Calculated properties

compound	symmetry	case	theory	remark	result
GeSi5	I-4m2	under biaxial strain of -1% in the (110) plane	DFT (PBEsol)	without LO-TO splitting	top optical phonon 503 cm-1
YMnAl	P4/nmm	-	DFT (r2SCAN)	-	density of states within about 0.2 eV of the Fermi level 0.529 states/eV per atom; spin polarisation near the Fermi level 10.73 %; largest spin moment on one atom 3.311 μB
Ni2GeSi	P21/m	+2.4% uniaxial strain along [100]	CHGNet 0.3.0 (machine-learned potential)	-	energy relative to the unstrained cell 1.297 meV/atom; uniaxial stress, positive in tension 1.364 GPa
MgLi2In	Fm-3m	-	DFT (PBE)	-	density of states within about 0.2 eV of the Fermi level 0.312 states/eV per atom; mean Fermi velocity 9.965 10⁵ m/s